Calculated properties

[r²SCAN on r²SCAN+rVV10 geometries] a free-standing (001) film of 6 cation layers cut from monoclinic (P21/c) Hf0.5Zr0.5O2, Hf and Zr in alternate planes, 2×1 cell, bare, doped with 2 La for Hf and 1 O vacancy per 53 Å² cell, dopants in the outermost cation layer at the face with the lower vacuum level before doping (remark: the same calculation in r2SCAN+rVV10 missed its lab check; includes a lasting rearrangement of the host): E_seg(La) relative to mid-slab sites (negative if the segregated site is preferred) = -1.267 eV per La